DFT results

Formula, Symmetry, Theory, Volume [Å³ per atom]
PNO, Cc, vdW-DF3-opt2, 12.5
AgCuCdSiS4, "I-4, tetragonal", PET-MAD-S 1.6+D3(BJ) (machine-learned potential), 20.2